First-principles data

crystal; symmetry; method; remark; result
tetragonal LaMg4Ag2; No. 136; r2SCAN; metallic, and in good metals electrons carry most of the heat; "bulk over shear modulus 2.36; longitudinal sound speed 4.18 km/s; transverse sound speed 2.18 km/s; mean sound speed 2.44 km/s; Debye temperature 255 K; minimum lattice thermal conductivity 0.59 W/(m K)"
triclinic Na2H4Te2O7; No. 2; r2SCAN shifted to the HSE06 gap; -; "refractive index at long wavelengths 1.75; electronic permittivity 3.06; refractive index at 589 nm 1.79; birefringence at long wavelengths 0.163; birefringence at 589 nm 0.185; Abbe number 29"
orthorhombic Ti2Co2In; No. 71; r2SCAN; -; "plasma frequency 2.37 eV; rms Fermi velocity 2.26 ×10⁵ m/s; resistivity times mean free path 22.6 ×10⁻¹⁶ Ω m²; lowest plasma frequency 1.83 eV; highest plasma frequency 2.92 eV; resistivity times mean free path along best axis 16.5 ×10⁻¹⁶ Ω m²"
tetragonal Sr2MgAu4Al3; No. 115; r2SCAN; -; "plasma frequency 4.68 eV; rms Fermi velocity 5.87 ×10⁵ m/s; resistivity times mean free path 14.2 ×10⁻¹⁶ Ω m²; lowest plasma frequency 3.83 eV; highest plasma frequency 5.05 eV; resistivity times mean free path along best axis 11.9 ×10⁻¹⁶ Ω m²"
orthorhombic Ba2ZnSi; No. 38; r2SCAN; -; resistivity times mean free path along worst axis 330 ×10⁻¹⁶ Ω m²
tetragonal YBi(AsO4)2; No. 119; r2SCAN; -; mean electron mass 0.60 m_e
hexagonal NaRaSb; No. 189; r2SCAN+rVV10 shifted to the HSE06 gap; -; "refractive index at 589 nm (across c) 3.92; refractive index at 589 nm (along c) 3.52"
tetragonal Tl2BeGeTe4; No. 121; r2SCAN shifted to the HSE06 gap+SOC; -; "calculated onset above band gap 0.38 eV; onset of direct absorption at 10 per μm 1.52 eV; direct absorption at 589 nm 26 per μm; efficiency of an ideal solar cell 0.5 μm thick by direct absorption 15.9 %"
rhombohedral BaZrAs2; No. 160; r2SCAN+rVV10; -; "field gradient Vzz (Ba) -16.5 ×10²¹ V/m²; field gradient's asymmetry (Ba) 0.00; quadrupole coupling size (Ba) 93.9 MHz; highest NQR line (Ba) 46.9 MHz; field gradient Vzz (Zr) -2.63 ×10²¹ V/m²; field gradient's asymmetry (Zr) 0.00"
monoclinic Fe2(TeO3)Cl2; No. 11; HSE06; -; sizes of the largest moments within atomic spheres (Fe) 3.42 μB
tetragonal V5Pt4Ga; No. 123; r2SCAN; -; bulk modulus 197 GPa
tetragonal SrMgRh; No. 129; r2SCAN; -; bulk modulus 42 GPa